Within r2SCAN meta-GGA, missing O atom near the interface of a SiO2 film on Ge(001) (0.5 Å into the amorphous SiO2 from interface 1, total charge 0, reaction: Si-Ge + H2O → Si-OH + H-Ge) (remark: one path at one site in one model; may include a change elsewhere in the stack; not checked against measurements) is found to have an energy of the initial state relative to the neutral site alone and H2O in the gas of -0.42 eV and an energy of the final state relative to the neutral site alone and H2O in the gas of -0.72 eV.